DFT results

- Sn2BeMgP4 [I-4], interstitial Mg (Mg_i): the study of a defect (r²SCAN, against HSE06's band edges) E_form (mid-gap Fermi level, growth conditions favoring the defect) 2.00 eV, interstitial formation energy at mid-gap (elemental reference) 0.78 eV
- Zn2CdMgO4 [I-42m], neutral O vacancy (VO): r²SCAN total magnetic moment change ΔM upon vacancy formation 0.00 Bohr magnetons
- Zn3MgTe4 [I-42m]: HSE06+D3 atomic volume 28.6 Å^3/atom
- InLiS2 [Pna21]: r²SCAN theoretical E_gap 2.75 eV [expt.: band gap 3.57 eV (orthorhombic)]
- Ga5Cu12Dy2(10-11) slab [R-3m]: r²SCAN specific surface energy 1.34 J/m^2
- Zn3HgMg8Te12 [P1]: r²SCAN+rVV10 modulus of rigidity 15 GPa, elastic modulus (E) 41 GPa
- Be8Si8BSb15 [C2]: GGA-PBEsol modulus of rigidity 33 GPa, elastic modulus (E) 85 GPa
- OsGe2(10-1) slab [C2/m]: r²SCAN work function Φ 4.68 eV
- AlInS3 [P61]: G0W0 with the Bethe-Salpeter equation (from r²SCAN) lowest direct exciton energy (G0W0+BSE) 3.66 eV, theoretical excitonic binding energy entering the optical bandgap 0.33 eV
- Ni3CoGe8(111) slab [Pm-3m], spin polarisation off: RPBE work function Φ 4.31 eV
- Ga5Ca(11-22) slab [P6/mmm]: r²SCAN+rVV10 specific surface energy 0.59 J/m^2
- RhAgS2 [P21/m]: r²SCAN ion-clamped dielectric constant (r²SCAN) 12.05
- Co5Ta3 [R-3m]: r²SCAN maximum magnetic moment on an individual atom 1.62 Bohr magnetons, saturation magnetisation μ_0M_s 0.88 T, abs((N_↑ − N_↓)/(N_↑ + N_↓)) at E_F 18 %, energy advantage of parallel spin alignment over the best alternative arrangement 12 meV per magnetic atom
- WGe2(210) slab [Pnma]: r²SCAN work function Φ 4.62 eV
- MgPrSi2 [I41/amd]: r²SCAN density 4.35 g/cm^3, energy relative to competing phases -28 meV/atom, electronic density of states at the Fermi level N(E_F) 0.20 per eV per atom
- Rb2SbBr5(101) slab [Pnma]: r²SCAN+rVV10 specific surface energy 0.16 J/m^2